First-principles data

Q: What does r2SCAN+rVV10 give for Na2PbCl6 (space group P21/c)?
A: The average voltage vs. Li down to 1.5 V is 3.09 V, the gravimetric Li capacity (1.5 V lower cut-off) is 230 mAh/g and the volume expansion on discharge to 1.5 V vs. Li metal is 11 %.

Q: What does r²SCAN give for orthorhombic Ra3FeO5 (space group Ibam, #72) (metal: Li, role: cathode)?
A: The average voltage vs. Li down to 1.5 V is 1.61 V, the gravimetric Li capacity (1.5 V lower cut-off) is 33 mAh/g and the volume expansion on discharge to 1.5 V vs. Li metal is 4 %.

Q: What does r2SCAN+U give for triclinic Cr3O8 (space group P-1, #2) (metal: Li, role: cathode, start: crystal) (remark: the crystal is unstable)?
A: The average voltage vs. Li down to 1.5 V is 3.29 V.

Q: What does r²SCAN give for O3-sodium cobalt oxide (space group R-3m, #166)?
A: The average voltage vs. Li down to 1.5 V is 1.55 V, the gravimetric Li capacity (1.5 V lower cut-off) is 588 mAh/g and the volume expansion on discharge to 1.5 V vs. Li metal is 80 %.